Calculated properties

When the aqueous [Zn(C₅H₇NO₄)(H₂O)₃] complex (trigonal bipyramidal, singlet, ligand bound by 1 amine N and 1 carboxyl O; ligand, in any protonation state: L-glutamate) is calculated with ωB97M-V/SMD//B3LYP-D4 with no outer waters, the IAO charge on Zn is 1.56 e, the intrinsic atomic orbital charge on the L-glutamate ligand is -1.64 e, the mean IAO partial charge on the H₂O ligands is 0.03 e and the maximum hydrogen IAO charge is 0.440 e.